| Compound | Space group | Case | Theory | Remark | Result |
|---|---|---|---|---|---|
| MnGaGe | P4/nmm | As at the Ge position, site fraction 1/8 | r²SCAN+rVV10 | - | density of states within about 0.4 eV of the Fermi energy 0.440 states/eV per atom; electron spin polarization in an energy window around E_F -24.80 %; cell spin magnetic moment 25.5 Bohr magnetons; highest spin magnetic moment among all atomic sites 3.417 Bohr magnetons |
| MgAgCu | P4/nmm | - | DFT (PBEsol) | - | density of states within about 0.4 eV of the Fermi energy 0.286 states/eV per atom |
| MgCu2SbS4 | I-42m | Au at the Cu position, site fraction 1/8 | DFT (r2SCAN) | - | unit-cell edge length a 5.576 Å; length of lattice vector c 11.09 Å; mean dopant–neighbour distance over the 4 closest atoms 2.678 Å; atomic volume change ΔΩ/Ω_0 1.143 % |
| WMo2VTe8 | P-6m2 | - | r²SCAN+rVV10 | - | highest spin magnetic moment among all atomic sites 1.234 Bohr magnetons |
| Ca2Ir2Ni | Immm | (100) surface, 8.7 Å film | v2-sregTM | - | work function 3.36 eV |
| Sr3In4Ge2 | C2/m | (110) slab, film thickness 12.9 Å | hybrid DFT (HSE06) | doubtful: it includes the strain energy of another functional's geometry | specific surface energy 0.67 J/m^2 |
| Sn3Ge4Si5 | Pm | As at the Ge position (next to 2 Ge and 2 Si), site fraction 1/8 | DFT (r2SCAN) | - | ΔE_sub 0.41 eV |
| Ba3Ag2Sn2 | - | thin (001)-oriented layer, roughly 8 angstroms thick, using the ordered phase's crystallographic axes, outermost tin atoms replaced by indium | DFT (PBEsol) | - | density of states within about 0.2 eV of the Fermi energy 1.170 states/eV per atom |
| HfTaFe4 | P-3m1 | neutral missing Fe atom (site 3 of 3), 36 atoms per supercell | DFT (r2SCAN) | - | average displacement of first-nearest-neighbor atoms away from the defect site -0.013 Å; largest displacement of a host atom 0.174 Å |
| Pd2NiTe4 | C2/m | In at the Pd position, site fraction 1/8 | DFT (r2SCAN) | - | density of states within about 0.4 eV of the Fermi energy 0.553 states/eV per atom |
| PuSi | Pnma | - | hybrid DFT (HSE06) | - | density of states within about 0.2 eV of the Fermi energy 0.340 states/eV per atom; electron spin polarization in an energy window around E_F 18.78 %; highest spin magnetic moment among all atomic sites 4.997 Bohr magnetons |
| Mo2IrCo | P4/mmm | - | DFT (r2SCAN) | - | mean atomic volume 13.8 A^3/atom |
| MoGeSi | P4/nmm | (100) surface, 5.1 Å film | hybrid DFT (HSE06) | - | work function 4.49 eV |
| LaBi3 | I4/mmm | (100) slab, film thickness 11.8 Å | hybrid DFT (HSE06) | - | work function 3.85 eV |
| HgP2 | Cm | - | hybrid DFT (HSE06) | doubtful | electron effective mass m* 0.13 m0 |
| CaPd2GeSi | P4/nmm | - | DFT (PBEsol) | - | density of states within about 0.4 eV of the Fermi energy 0.503 states/eV per atom |